Al on La's site next to Zr on La's site in hexagonal La2O3 [P-3m1] (in its lowest form at each charge) was studied in HSE (remark: not checked against measurements), where its algebraically smallest eigenvalue of P_ij, the elastic dipole tensor, in the +1 charge state with E_F at the valence-band edge (positive if the crystal expands) equals -20.6 eV, its intermediate principal value of the elastic dipole tensor (positive = expansive) for charge state +1, Fermi level at the VBM equals -15.8 eV and its P_max(q = +1, E_F = E_VBM), largest eigenvalue of the elastic dipole tensor (positive = expansion) equals 1.7 eV.